With PET-OMAD-S (machine-learned potential), we obtain for NbZrCN [P3m1] a volume of 11 Å³ per atom.

Calculations on ordered ScTa0.5Nb0.5O4 (0 0 1) [Immm] (t_film = 3.4 Å) with PBEsol yield an ionization potential of 6.4 eV.

Calculations on neutral carbon in an interstitial position in PbAg [Pm-3m] (32-site supercell) with PBE yield a largest shift of a host atom of 0.383 Å.

Calculations on zinc-blende TaC (1 1 0) (t_film = 10.1 Å) with PW91 yield a work function of 4.1 eV. In the lab, TaC (Fm-3m) shows a work function of 3.93 eV (298 K).

Calculations on a sheet of Sn2Ge2SeTe3 [Pm] (2 layers) with LDA (remark: doubtful) yield an ionization potential of 4.0 eV.

With PBEsol, we obtain for N substituting for C in 3C-SiC [F-43m] (1 in 16) (remark: doubtful) a substitution energy of -0.8 eV.

Calculations on the (10-10) surface of sudburyite (PdSb) [P63/mmc] (3.6 Å film) with PBE (remark: doubtful) yield a density of states within about 0.2 eV of the Fermi level of 0.783 states/eV per atom.

Calculations on the (11-20) surface of RuPdSi4 [R-3m] (6.1 Å film) with PBE yield a work function of 4.6 eV.